Calculated properties

Task: estimate the optB88-vdW result for an isolated sheet of PtS₂.
Answer: electron affinity 4.78 eV

Q: What does DFT (PBE) give for fcc LaH₃(110) (9.8 Å slab)?
A: The electron affinity is 1.72 eV.

Q: What does DFT (r2SCAN) give for ordered PbTe₀.₅S₀.₅(110) (P4/mmm) (9.4 Å slab)?
A: The electron affinity is 3.92 eV.

Task: estimate the DFT-LDA result for alpha-Ga₂O₃(0001) (9.0 Å slab).
Answer: electron affinity 4.40 eV
When Ga2O3 (C2/m) is measured, the electron affinity is 4 eV (approximate).